tetragonal cadmium zinc arsenide CdZn2As2 (space group I4_1/acd) / r²SCAN+rVV10 / theoretical energy band gap: 0.45 eV
YMnTe4 (space group P4/nmm) / r²SCAN+rVV10 / theoretical energy band gap: 0.00 eV
CsTaBr6 (space group R-3) / HSE06 / theoretical energy band gap: 2.96 eV
Nb12SnGe3 (space group R-3c) / r2SCAN / theoretical energy band gap: 0.00 eV
rhombohedral rubidium zinc phosphide Rb4ZnP2 (space group R-3m) / G0W0 with spin-orbit coupling / theoretical energy band gap: 1.95 eV
SbTeI (space group R-3) / HSE06+D3 / theoretical energy band gap: 1.22 eV [measured: SbTeI (phase not stated): optical gap = 1.25 eV (along c, E parallel to c)]
Sr(BrO3)2 (space group P21) / G0W0 with spin-orbit coupling / theoretical energy band gap: 6.99 eV
Eu2AgInAs2H2 (space group P-4m2) / HSE06 / theoretical energy band gap: 0.65 eV
cubic yttrium zirconium oxide Y2Zr2O7 (space group Fd-3m) / HSE06 / theoretical energy band gap: 4.41 eV
orthorhombic Sc2OS2 (space group Immm) / HSE06 / theoretical energy band gap: 1.13 eV
TiPdPb (space group P-4) / r2SCAN / theoretical energy band gap: 0.26 eV
Ho6ReO12 (space group R-3) / r2SCAN (remark: 4f levels left out) / theoretical energy band gap: 0.49 eV
Sr(NH2)2 (space group P21/c) / DD-RSH-CAM with spin-orbit coupling / theoretical energy band gap: 5.92 eV
trigonal Si7P9H3 (space group P3) / r2SCAN / theoretical energy band gap: 1.48 eV
GdLuO3 (space group R-3) / r2SCAN / theoretical energy band gap: 4.51 eV
monoclinic NaCaTi2W2Co4GeAs5 (space group Pm) / HSE06 / theoretical energy band gap: 0.91 eV
orthorhombic bismuth gold oxide BiAuO3 (space group Pbcm) / DD-RSH-CAM with spin-orbit coupling / theoretical energy band gap: 2.32 eV
orthorhombic Li3ScTiV3Co5Ge5 (space group Imm2) / HSE06 / theoretical energy band gap: 0.00 eV
tetragonal Sc-Ga-Al compound Sc2GaAl5 (space group P4/mmm) / r²SCAN+rVV10 / theoretical energy band gap: 0.00 eV
orthorhombic BAsO3 (space group Pna2_1) / G0W0 with spin-orbit coupling / theoretical energy band gap: 7.96 eV
KLu2CuO4 (space group P-3m1) / HSE06 / theoretical energy band gap: 3.98 eV
3R β-In2Se3 / r²SCAN+rVV10 / theoretical energy band gap: 0.27 eV [measured: band gap = 1.42 eV (β, single crystal, extrapolated to 0 K, assuming intrinsic conduction, electrical conductivity)]
tetragonal magnesium titanium nitride MgTiN2 (space group I-42d) / DD-RSH-CAM / theoretical energy band gap: 3.85 eV
tetragonal zinc cobalt sulfide ZnCo2S3 (space group I-4m2) / HSE06 / theoretical energy band gap: 2.74 eV
rhombohedral Mg2In4Se3S5 (space group R3m) / DD-r²SCANH with spin-orbit coupling / theoretical energy band gap: 2.65 eV
tetragonal zinc indium tin phosphide ZnIn2SnP4 (space group I-42m) / G0W0 with spin-orbit coupling / theoretical energy band gap: 1.50 eV
rhombohedral calcium magnesium tin oxide CaMgSn2O6 (space group R3) / HSE06 / theoretical energy band gap: 4.47 eV
Be2GeO4 (space group R-3) / HSE06 / theoretical energy band gap: 6.22 eV
orthorhombic Sr4La4Al6WSiO24 (space group Cmmm) / HSE06 / theoretical energy band gap: 3.48 eV
rhombohedral strontium bismuth bromide Sr2BiBr (space group R-3m) / HSE06 / theoretical energy band gap: 1.14 eV
rhombohedral strontium gallium germanide Sr4Ga8Ge15 (space group R3) / HSE06 / theoretical energy band gap: 0.74 eV
tetragonal bismuth zinc oxide Bi2ZnO4 (space group P4_2/mbc) / r²SCANh / theoretical energy band gap: 3.48 eV